hybrid DFT (HSE06) run on CrSe2, sheet finished: total magnetic moment per atom = 0.81 Bohr magnetons per atom
DFT (PBEsol) run on TiNbAl₆ intermetallic (space group #65), neutral vacancy on the Ti sublattice, calculated in a cell of 32 atoms finished: average nearest-neighbor outward relaxation at the defect site = -0.007 Å, largest displacement of a host atom = 0.121 Å
PBE+D3(BJ) run on 2H-tungsten(IV) selenide (space group #194), Cl dopant on a Se site, 1-in-16 doping, with +4.5% equibiaxial strain parallel to (0001) finished: unit cell dimension a = 3.428 Å, c = 12.52 Å, mean distance between the dopant and its 3 nearest neighbours = 2.514 Å, relative change in volume per atom = -0.444 %
DFT (PBE) run on AlTaO₄ (aluminium tantalate) (space group #109), (110) facet, 9.2 Å thick finished: E_surf = 1.00 J m-2
WC run on HfNbC₂ (hafnium niobium carbide) (space group #59), (010) facet, 9.1 Å thick finished: computed E_gap = 0.00 eV
DFT (PBEsol) run on Fe₁₂SnPbBi₂ intermetallic (space group #187) finished: heat of formation = 0.23 eV atom⁻¹
SevenNet-l3i5 (machine-learned potential) run on MgZnO2 (space group R-3m), neutral Zn vacancy, 32-atom cell, from the pure elements finished: defect formation enthalpy ΔH_f = 4.09 eV
WC run on MnP-type NiSi (space group Pnma), (100) surface, 7.7 Å film (remark: doubtful: it includes the strain energy of another functional's geometry) finished: E_surf = 2.56 J m-2
DFT (r2SCAN) run on Hf₃ZrO₈ (hafnium zirconium oxide) (space group #121), neutral vacancy on the Hf sublattice (site 2 of 2), 24-atom cell, μ_i = μ_i(pure element) (remark: doubtful: it includes the strain energy of another functional's geometry) finished: defect formation enthalpy ΔH_f = 18.79 eV
MACE-MPA-0 (machine-learned potential) run on Cd2HfZrO6 (space group R3) finished: volume = 13.3 Å^3/atom
DFT (PBE) run on NiGa2S4, neutral Ga vacancy in a sheet, 28-atom cell finished: z_max − z_min of the atomic positions = 8.811 Å, average nearest-neighbor outward relaxation at the defect site = -0.271 Å, largest displacement of a host atom = 0.426 Å
DFT (PBE) run on GeSi2N4 (space group Pm) (remark: doubtful: it includes the strain energy of another functional's geometry) finished: heat of formation = -0.69 eV atom⁻¹